{"formula": "ZnO", "case": "Mg–vacancy defect pair (Mg_{Zn}–Va_{Zn}), q = 0, S = 1, approximate C1 symmetry", "xc": "DD-PBE0 on HSE06 geometries", "spin population summed over all Mg atoms [electrons]": 0.00, "spin population summed over all O atoms [electrons]": 1.96, "spin population summed over all Zn atoms [electrons]": 0.04}
{"formula": "aqueous cleavage of the Si-O bond of Si(CH3)3-OSiH3 (a cluster model of a low-k organosilicate) by water (helped by acetic acid)", "case": "3 more waters included explicitly, 1 mol dm⁻³ etchant, proceeds directly with no adduct", "xc": "PBE0-D3(BJ)/SMD//B3LYP-D4", "remark": "this method missed its lab check", "Gibbs free energy of association of the separated reactants into the reactant complex at 25 °C [kJ/mol]": 21.4, "Gibbs energy of the transition state relative to the separated reactants (Si-O forms, Si-O breaks and H transfer, 25 °C) [kJ/mol]": 104.4, "G(product complex) − G(separated reactants) at 25 °C [kJ/mol]": 31.0}
{"formula": "HF attack on the germanium model cluster GeH2(OH)-GeH3 with Ge–Ge bond rupture in aqueous solution", "case": "plus 3 explicit H2O, etchant conc. 1 M, proceeding associatively", "xc": "ωB97M-V/SMD//B3LYP-D4", "remark": "this method missed its lab check", "electronic energy ΔE of the prereaction complex referenced to the free reactants [kJ/mol]": -31.6, "ΔEel(separated reactants → TS1, Ge–F formation + 4 H transfers) [kJ/mol]": 11.5, "relative electronic energy of the first intermediate (adduct, separated reactants = 0) [kJ/mol]": -48.3, "electronic energy of the second intermediate (bond cleaved, new group on the central atom) relative to the separated reactants [kJ/mol]": 93.9, "ΔE(TS3) vs. separated reactants (2 H transfers) [kJ/mol]": 94.6, "electronic energy of the product complex relative to the isolated reactants [kJ/mol]": -41.6}
{"formula": "hydroxylated monoclinic ZrO2(-111), with 4.5 bridging OH per nm², carrying the product of O-H* + MoO2Cl2 → O-MoO2Cl* + HCl", "case": "reaction MoO2Cl* + H2 → MoHO2* + HCl, 1.33 nm² surface unit cell", "xc": "r²SCAN+rVV10", "remark": "the precursor's own reaction is doubtful", "Bader net atomic charge of the reacting Mo at the saddle point [e]": 2.61, "Bader net atomic charge of the reacting Cl at the saddle point [e]": -0.45}
{"formula": "wz-AlN:Li,Ta with 12.5% Li and 12.5% Ta as percentages of all cation sites", "case": "fully relaxed, single Al36Li6Ta6N48 SQS", "xc": "DFT-HSE06", "remark": "not checked against measurements", "a lattice parameter [angstrom]": 3.206, "c-axis lattice constant [angstrom]": 4.863}
{"formula": "reactant complex of the gas-phase ligand exchange Ni(tmeda)Cl2 + Si2H6 → NiH(tmeda)Cl + SiH3SiH2Cl", "case": "triplet; tmeda: tetramethylethylenediamine", "xc": "r²SCAN-D4//ωB97X-D3(BJ) (ωB97X-V for some structures)", "remark": "not checked against measurements", "relative enthalpy ΔH at 298 K (isolated reactants taken as zero) [kJ/mol]": -20.1}
{"formula": "a-Ga-Zn-O (cation ratio Ga:Zn = 1:2)", "case": "Ga atom (neighbours O at 1.89, 1.90, 1.91, 1.96 and 2.12 Å; nearest metal Zn at 2.83 Å), defect-free quenched configuration #1", "xc": "r²SCAN ΔSCF", "remark": "not checked against measurements; a learned potential made the glass", "EB(Ga 2p) − ⟨EB(Ga 2p, defect-free film)⟩ [eV]": 0.12}
{"formula": "decomposition of surface-bound CH3C(CH)C(CH2)CH3 to surface-bound CH3C(C)C(CH2)CH3 and hydrogen adatom on Ru(0001)", "xc": "rev-vdW-DF2", "remark": "this method missed its lab check", "ETS − EIS, with the adsorbed reactant as initial state [eV]": 0.25}
{"formula": "rhombohedral TiBaO3", "case": "Fe on the Ba site (Fe_{Ba})", "xc": "r²SCAN with HSE06 band edges", "remark": "this method missed its lab check on levels", "zero-phonon line energy E_ZPL for capture of a hole by the defect with charge 0 [eV]": 2.43, "Franck–Condon shift for hole capture at charge 0 [eV]": 1.69, "mean phonon energy of the q → q + 1 hole-capture transition with q = 0 [meV]": 38, "lower-bound Huang-Rhys factor for capture of a hole by the defect with charge 0": 44.2, "crossing-point barrier for nonradiative multiphonon hole capture by the center in charge state 0 [eV]": 0.08}
{"formula": "a-InGaZnO4 (cooling rate 270 K/ps)", "case": "H atom (of a hydroxyl; nearest O at 0.976 and 1.85 Å; its O has In at 2.31 Å (which has 4 O), In at 2.40 Å (6 O), In at 2.46 Å (7 O), In at 2.57 Å (6 O)) at interstitial H (charge -1; as a hydroxyl; nearest metals Zn at 2.3 Å, In at 2.5 Å, In at 2.6 Å, In at 2.7 Å and In at 2.9 Å)", "xc": "DFT-r2SCAN", "remark": "such values missed their lab check, which had only other elements; a learned potential made the glass; metals trap two of the electrons, and in HSE06 such forms are almost never as stable as charge +1", "C_Q (e²qQ/h) of ²H [MHz]": 0.263, "asymmetry ηQ of the quadrupole coupling tensor": 0.02}
{"formula": "AlN", "case": "In on the Al site (In_{Al}), neutral charge state", "xc": "DFT-r2SCAN", "radial distance R of the 3 nearest N atoms from In [angstrom]": 2.09, "stretching force constant between indium and each of its 3 nearest nitrogen atoms [eV/Å²]": 10.8, "d(In–N) for the 4th nearest N atom [angstrom]": 2.11, "bond-stretching force constant k between In and its 4th closest N atom [eV/Å²]": 9.1}
{"formula": "gas-phase dissociation Ir(OMe)2 → Ir(OMe) + OCH3", "xc": "r²SCAN-D4//ωB97X-D3(BJ)", "remark": "not checked against measurements; a ground state's spin is unsure", "bond dissociation energy at 0 K [eV]": 3.61}
{"formula": "non-polar orthorhombic HfO2 (space group Pbcn) co-doped with 12.5 cat.% Sc and 12.5 cat.% Nb", "case": "fully relaxed, single Hf24Sc4Nb4O64 SQS", "xc": "DFT-PBEsol", "remark": "not checked against measurements", "calculated band gap (counting any defect levels) [eV]": 3.61}
{"formula": "In-Ga-Zn oxide (amorphous, 1:3:2 metal atomic ratio)", "case": "Ga atom (bonded to 4 O at 1.81 to 1.91 Å) (the lower in coupling of 2 such), defect-free quenched configuration #5", "xc": "DFT-r2SCAN", "remark": "such values missed their lab check; a learned potential made the glass", "⁷¹Ga quadrupolar coupling constant C_Q [MHz]": -20.9, "asymmetry ηQ of the quadrupole coupling tensor": 0.53}
{"formula": "surface decomposition of AlHCl2* to AlCl2* + H* on the Al termination of Al3Ti(110)", "xc": "optB88-vdW//rev-vdW-DF2", "remark": "the same calculation in rev-vdW-DF2 missed its lab check", "ETS − EIS, with the adsorbed reactant as initial state [eV]": 0.42, "apparent activation energy relative to the gas-phase reactant [eV]": -1.48}
{"formula": "TiCl4 on Ge(111) terminated by one Cl atom per surface Ge atom", "case": "molecular adsorption, coverage 0.80 nm⁻²", "xc": "rev-vdW-DF2//r²SCAN+rVV10", "remark": "not checked against measurements", "adsorption energy, negative when adsorption is favourable [eV]": -0.28}
{"formula": "polar orthorhombic (Pca21) Hf0.5Zr0.5O2 with Al on 6.25% of the cation sites and compensating vacancies on 1.56% of the O sites", "case": "clamped to the polar phase's (001) plane at -3% biaxial strain, in its own lowest orientation, one quasi-random Hf15Zr15Al2O63 cell", "xc": "r²SCAN+rVV10", "remark": "not checked against measurements", "shortest lattice parameter of the pseudocubic cell [angstrom]": 4.868, "middle pseudocubic lattice parameter [angstrom]": 5.083, "maximum pseudocubic lattice parameter [angstrom]": 5.296}
{"formula": "decomposition of surface-bound CH3CCC(CH3)O to surface-bound CH3CCCCH3 and oxygen adatom on Mo(110)", "xc": "harmonic transition-state theory on RPBE//rev-vdW-DF2", "base-10 logarithm of the forward reaction rate constant in s⁻¹ at 200 °C": 10.8, "base-10 logarithm of the forward reaction rate constant in s⁻¹ at 300 °C": 11.2, "base-10 logarithm of the forward reaction rate constant in s⁻¹ at 400 °C": 11.5, "log10 of the reverse rate constant in s⁻¹ at 300 °C, per site at unit coverages": -1.3, "log10 of the reactive sticking coefficient at 300 °C": 0.0}
{"formula": "bare TiN(100) vs. a-SiO2, σ(OH) = 4.1 nm⁻²", "case": "initial uptake of MoO2Br2 after the inhibitor aniline (100 Pa; a layer with a one-molecule gap in each cell wherever it stays), precursor gas at 10 Pa", "xc": "transition-state theory on rev-vdW-DF2//r²SCAN+rVV10 (no better than guessing on published processes)", "remark": "this method missed its lab check on sticking probabilities; first steps on ideal surfaces, not a film's selectivity; one patch of a glass that a learned potential made; the limits are for a further step that takes 1 s or no time; the slab has a lower form; this approach missed its lab check on selectivity; uptake on TiN(100) may be too high", "lower limit of lg(r_TiN(100)/r_SiO2) at 250 °C": 3.4, "lower limit of lg(r_TiN(100)/r_SiO2) at 400 °C": 3.8, "lower limit of lg(r_TiN(100)/r_SiO2) at 550 °C": 4.0, "log10(r_TiN(100)/r_SiO2) upper bound (250 °C)": 6.5, "log10(r_TiN(100)/r_SiO2) upper bound (400 °C)": 6.2, "log10(r_TiN(100)/r_SiO2) upper bound (550 °C)": 6.0}
{"formula": "gaseous Ge(NH2)", "case": "name: amidogermanium", "xc": "binary-encounter-Bethe (BEB) theory on Hartree-Fock orbitals with an ωB97M-V threshold", "remark": "not checked against measurements", "total ionisation cross section σ_ion for 50 eV electrons [Å²]": 6.75, "total ionisation cross section σ_ion for 70 eV electrons [Å²]": 6.70, "total ionisation cross section σ_ion for 100 eV electrons [Å²]": 6.21, "total ionisation cross section σ_ion for 200 eV electrons [Å²]": 4.63, "total ionisation cross section σ_ion for 500 eV electrons [Å²]": 2.60, "total ionisation cross section σ_ion for 1000 eV electrons [Å²]": 1.55}
{"formula": "Mg-doped GaN (P63mc, 2.78% of Ga sites substituted, 1.2×10²¹ cm⁻³)", "case": "regularly spaced neutral dopants, constrained to the pristine r2SCAN cell, no SO coupling", "xc": "HSE06 on r²SCAN geometries", "remark": "not checked against measurements", "Fermi level position below the valence band maximum [eV]": 0.157, "EC − EF [eV]": 3.318}
{"formula": "CH2F2 adsorbed on hydroxylated anatase TiO2(001), with 4.7 terminal OH per nm²", "case": "coverage 0.78 per nm², intact", "xc": "rev-vdW-DF2//r²SCAN+rVV10", "remark": "not checked against measurements; the real surface's reconstruction is left out", "adsorption energy, negative when adsorption is favourable [eV]": -0.28}
{"formula": "4H-SiC", "case": "B–O defect pair (B_{Si}–O_{i}), lowest-energy configuration for each charge state", "xc": "DFT-HSE06", "remark": "not checked against measurements", "defect relaxation volume in charge state -1 at EF = E_VBM [Å^3]": 3.1, "relaxation volume (charge state -1, electron reservoir at the CBM) [Å^3]": 2.7, "gradient of formation energy against tensile biaxial strain, (001) plane, charge -1, p-type limit (EF at VBM) [meV/%]": -129, "strain derivative of the defect formation energy for uniaxial stress along [100] (tensile strain positive), charge state -1, EF at the VBM, minimum over defect orientations [meV/%]": -115, "upper limit over orientations of the formation energy vs. tensile strain slope, uniaxial stress along [100], charge -1, Fermi energy at the valence band edge [meV/%]": 78}
{"formula": "gaseous NbO2Br⁻", "case": "doublet, anion of: bromodioxoniobium", "xc": "ωB97X-D3(BJ)", "zero-point energy [eV]": 0.164}